Calculated properties

Co₃CuInSn [P3m1] / AM05 / ΔEf 0.1 eV per atom
Ca₄SbAsBr₂ [I-4m2] / PET-OMat-S (machine-learned potential) / ΔEf -1.5 eV per atom
AlS (aluminum monosulfide) [Cmcm], cell parameters taken from GaS / r2SCAN+D3(BJ) / direction-averaged hole mass mh (harmonic mean) 0.630 mₑ
Mg₄La₄Zn₃CdIn₄ [P-43m] / GAM / volume 26 Å³ per atom
CoSnAl₂ [Cmcm] / DFT-HSE06 / lowest optical-branch frequency at the BZ center (negative for an imaginary mode) 76.21 1/cm
Mo₂Ag₂CoAl₃ [P4mm] / DFT-HSE06 (remark: doubtful: the run may have ended in a false, metastable or unconverged electronic or spin state) / bulk modulus 126 GPa
La₄Ti₃O₁₂ [R-3], (0001) plane strained biaxially by +1.6%, remaining dimensions unchanged / DFT-r2SCAN / direction-averaged hole mass mh (harmonic mean) 1.314 mₑ / ΔE vs. the undeformed cell 7.554 meV atom⁻¹ / average in-plane stress (tensile positive) 6.387 GPa
YOI (yttrium oxyiodide) [R-3m], ε_biax = -2.4% in the (0001) plane / r2SCAN+D3(BJ) / calculated energy band gap 2.3 eV